DFT results

- RhTi2 (No. 63), neutral point defect V(Ti) (next to 6 Rh and 8 Ti), supercell of 36 atoms, under titanium-rich conditions: DFT (PBEsol) formation enthalpy 2.58 eV
- lautite (AsCuS), (110) slab, 7.1 Å thick: hybrid DFT (HSE06) (remark: doubtful: it includes the strain energy of another functional's geometry) surface energy σ 0.62 J/m^2
- I6InSr2Tl (No. 146), neutral point defect I(i), cell size N_atoms = 30: hybrid DFT (HSE06) calculated width of the largest electronic gap close to E_F 2.412 eV, calculated gap between the highest occupied and lowest unoccupied levels 0.671 eV, total spin moment m_s of the cell 1 Bohr magnetons, maximum atom-resolved spin moment 0.332 Bohr magnetons
- Au2SbSr2(010) surface (No. 71), 9.9 Å thick: BLYP surface energy σ 0.35 J/m^2
- La3Zn2 (No. 139), point defect Hf(La) (13-fold site), site fraction 1/15: DFT (r2SCAN) density of states N(E) averaged over approximately E_F ± 0.4 eV 0.956 states/eV per atom
- MoTi3(110) surface (No. 74), 6.8 Å thick: DFT (r2SCAN) WF 4.51 eV
- Ba3BiO9Sc2 (No. 164), point defect Ca(Ba) (site 2 of 2), site fraction 1/6: DFT (r2SCAN) a-axis length 5.881 angstrom, c 7.241 angstrom, change in cell volume per atom -1.756 %
- GaInSe3 (No. 11), freestanding sheet, 3 monolayers: GAM (remark: doubtful) ionisation energy 5.46 eV
- La2Sn2Sr(100) surface (No. 127), 4.5 Å thick: r2SCAN+SOC WF 2.54 eV
- S4Se2Sn2Ta (No. 8), freestanding sheet, 1-layer slab: MS-PBEl WF 5.39 eV
- C2Sn2TiZr3 (No. 156), neutral point defect V(Zr) (site 2 of 3), 32-atom cell, chemical potentials of the pure elements: vdW-DF3-opt1 (remark: doubtful: it includes the strain energy of another functional's geometry) formation enthalpy 4.30 eV
- Au3La3Pd2 (No. 63): r2SCAN-L density of states N(E) averaged over approximately E_F ± 0.4 eV 0.564 states/eV per atom